First-principles data

Formula, Space group, System, Theory, Remark, Result
near-interface oxygen interstitial in a-Al2O3/bixbyite-In2O3(001), -, "0.0 Å into the amorphous Al2O3 from interface 2, bonded to 2 Al + 1 O at charge +2, bonded to 4 In at charge -2", HSE06, one site in one model; the defect moves or rebonds away from this site; its depth differs with its charge; this method missed its lab check, effective correlation energy U (charge -1) -1.03 eV
"initially bare amorphous HfO2, then modified (O replaced by 2 Cl: 7.5 per nm²)", -, "recoil ejection of HfCl3 from the surface, kick along the outward normal to the group HfCl3 as a whole, which has 3 Hf-Cl bonds to the surface and whose Hf lies 1.39 Å below the highest atom, 1.19 nm² cell at 0 K", r2SCAN molecular dynamics, not checked against measurements; a learned potential made the glass, outward kinetic energy left to the HfCl4 once it has escaped (estimated after a recoil of 4.456 eV) 0.82 eV; outward kinetic energy left to the HfCl4 once it has escaped (estimated after a recoil of 4.612 eV) 1.19 eV; outward kinetic energy left to the HfCl4 once it has escaped (estimated after a recoil of 5.29 eV) 2.25 eV; outward kinetic energy left to the HfCl4 once it has escaped (estimated after a recoil of 5.581 eV) 2.73 eV; outward kinetic energy left to the HfCl4 once it has escaped (estimated after a recoil of 9.302 eV) 6.78 eV
subsurface interstitial C under the Ru(10-11) surface, -, "1.5 C atoms/nm², most stable site up to 2.15 Å deep", BEEF-vdW on rescaled rev-vdW-DF2 geometries, the same calculation in rev-vdW-DF2 missed its lab check on pure metals, "absorption energy (C taken from gaseous CH4 minus 2 H2, negative if exothermic) 2.24 eV; energy relative to C on the surface 1.54 eV"
α-quartz silicon(IV) oxide, -, "Al_Si–Li_i pair, charge 0, atom: Al with 4 O at 1.70 to 1.77 Å and 1 Li at 2.60 Å, part of the defect", r2SCAN, -, Bader charge of Al (ground state) 2.49 e
β-Ga2O3, C2/m, "vanadium (V, which isn't a vacancy) on Ga's site, on the Ga site with 4 O neighbours at a mean 1.84 Å, net spin 0 μB at charge +2 and 1 μB at charge +1, in a metastable form at charge +1", r2SCAN, such values missed their lab check, "relaxation energy (charge +2, from the geometry of charge +1) 1.12 eV; Huang Rhys factor (charge +2, from the geometry of charge +1) 23; effective phonon energy (charge +2, along the +2/+1 configuration coordinate) 43 meV; relaxation energy (charge +1, from the geometry of charge +2) 1.18 eV; Huang Rhys factor (charge +1, from the geometry of charge +2) 24; effective phonon energy (charge +1, along the +2/+1 configuration coordinate) 44 meV"
"diamond(110) surface, elsewhere covered by H", -, "reaction CH3* → CH2* + H* (decomposition of an adsorbed fragment; the group's H moves to a surface C atom that is bonded to its site) at two bonded surface atoms (C-CH3 and bare C), 1.07 nm² cell", RPBE//r2SCAN+rVV10, not checked against measurements, reaction energy 0.09 eV
Cl-covered Si(111), -, "reaction SiH4(g) + Cl* → SiH3* + HCl(g) (exchange with a surface group; the two bonds swap partners) at a surface Si atom, 1.15 nm² cell", r2SCAN+rVV10, not checked against measurements; a lower path may exist, "activation barrier (from the adsorbed state) 4.10 eV; transition-state energy (relative to the separated reactants) 3.95 eV; reverse barrier (from the adsorbed products) 3.50 eV; overall barrier (largest rise from any state to a later one, desorption included) 4.10 eV"
cubic yttrium sesquioxide, "Ia-3, cubic", "point defect Si_Y, charge 0, spin 1/2, on the Y site with 6 O at a mean 2.28 Å, about C1 symmetry, nucleus: O with 4 Y at 2.25 to 2.30 Å, 4.2 Å from the atom with the most spin", PBEsol on HSE06 geometries, this charge is never the stable one, isotropic ¹⁷O hyperfine coupling a -8.13 MHz; axial ¹⁷O hyperfine coupling b (A∥ = a + 2b) -1.58 MHz; quadrupole coupling eQVzz/h of ¹⁷O -0.82 MHz; net spin on the atom (in its Voronoi cell) 0.034 electrons
HfZrO4, Pc, "Ga on Hf's site next to W on Hf's site, polar orthorhombic phase, Hf and Zr in alternate (001) planes, charge 0, spin 1/2, about C1 symmetry, nucleus: Zr with 7 O at 2.02 to 2.32 Å, 3.46 Å from the atom with the most spin", DD-PBE0 on HSE06 geometries, -, net spin on the atom (in its Voronoi cell) 0.004 electrons
gaseous InMe2(CF3), -, name: dimethyl(trifluoromethyl)indium, G0W0@ωB97X-D3(BJ)//ωB97X-D3(BJ), -, "binding energy of occupied level 1 (counted from the highest, with levels of like energy grouped) 10.0 eV"
"loss of one Cl atom from adsorbed SiCl2N(CH3)2 to the Co/Si-terminated CoSi2(110) surface, leaving SiClN(CH3)2* and Cl*", -, -, optB88-vdW//rev-vdW-DF2, the same calculation in rev-vdW-DF2 missed its lab check, activation barrier from the adsorbed reactant 0.32 eV
intermediate of the gas-phase ligand exchange TaCp(CO)4 + AlH3 → TaH(CO)4 + AlH2Cp, -, "singlet, with both the old and the new bonds", PBE0-D3(BJ)//ωB97X-D3(BJ), not checked against measurements, enthalpy at 298 K relative to the separated reactants 24.7 kJ/mol